formula	symmetry	case	functional	result
(10-11)-oriented Ni3 Rh2 surface	R-3m, No. 166	6.7 Å thick film	PBEsol	mean distance to the nearest neighbour 2.438 Å; distance between the film's outermost nuclei 5.948 Å; shortest distance between two atoms 2.371 Å
(001)-oriented Au5 Pd4 Sc1 surface	P-1, No. 2	12.1 Å thick film	r²SCAN	mean distance to the nearest neighbour 2.745 Å; distance between the film's outermost nuclei 10.93 Å; shortest distance between two atoms 2.607 Å
Pt2 S3 Se1	C2/m, No. 12	2D slab, 2-layer-thick film	HSE06+D3	mean distance to the nearest neighbour 2.388 Å; height between the outermost atoms 8.587 Å; mean spacing of the layers 5.727 Å
(010)-oriented Bi2 Ca1 O4 surface	Fdd2, No. 43	6.0 Å thick film	PBEsol	mean distance to the nearest neighbour 2.140 Å; distance between the film's outermost nuclei 4.489 Å; shortest distance between two atoms 2.096 Å